At the RPBE//rev-vdW-DF2 level, Al(CH3)2Cl2* → Al(CH3)2Cl* + Cl* on the Al-terminated Ni2Al3(10-11) surface shows an activation energy (Ea) relative to the adsorbed reactant state of 0.27 eV.
According to B2GP-PLYP-D3(BJ)//ωB97X-D3(BJ), the gas-phase dissociation Ni(allyl)(hfac) → Ni(allyl) + hfac (hfac: hexafluoroacetylacetonato) (remark: not checked against measurements) has a bond dissociation energy (BDE) at 0 K of 5.11 eV.